Computed values

[r2SCAN meta-GGA] polar orthorhombic Hf₀.₅Zr₀.₅O₂ (space group Pca2₁), (101) epitaxial film, biaxial strain of -3%, alloy modelled by one Hf₁₆Zr₁₆O₆₄ SQS, spatially uniform switching via a tetragonal structure (remark: not checked against measurements): ferroelectric polarization P_s along c, half of the total reversal 2P_s = 58.0 μC/cm²